{"formula": "bare MgO (100) substrate", "case": "surface Mg atom (bonded to 5 O, and to N of the adsorbate; 0.2 Å above the adsorbate-free surface's top heavy atom; one of 3 alike) beside intact adsorbed Sn(NMe2)4, coverage = 0.71/nm2", "xc": "r2SCAN ΔSCF on r2SCAN+rVV10 geometries", "remark": "its lab check passed, but had no case like this", "XPS chemical shift of Mg 2p3/2 from the substrate component [eV]": 0.36, "Mg 2p3/2 initial-state shift vs. the substrate line [eV]": 0.29, "screening component of the substrate-referenced magnesium 2p3/2 binding-energy shift [eV]": 0.07}
{"formula": "NH-terminated TiN(111) (1 ML of NH on the sites of the next N layer)", "case": "Mg atom (in C5H5Mg; bonded to 5 C, and to 3 N of the surface) of the adsorbed product of the step N-H* + MgCp2 → N-Mg(C5H5)* + CpH, coverage = 1.08/nm2", "xc": "r2SCAN ΔSCF on r2SCAN+rVV10 geometries", "remark": "not checked against measurements; an idealized termination; the product may have lower forms", "core-level Mg 2p3/2 binding-energy shift (relative to Mg bonded to 10 C in gaseous MgCp2, after adding the adsorbate-free surface's work function) [eV]": -3.73, "initial-state part of the Mg 2p3/2 shift (relative to Mg bonded to 10 C in gaseous MgCp2, after adding the adsorbate-free surface's work function) [eV]": -1.84, "final-state (screening) part of the Mg 2p3/2 shift (relative to Mg bonded to 10 C in gaseous MgCp2, after adding the adsorbate-free surface's work function) [eV]": -1.89}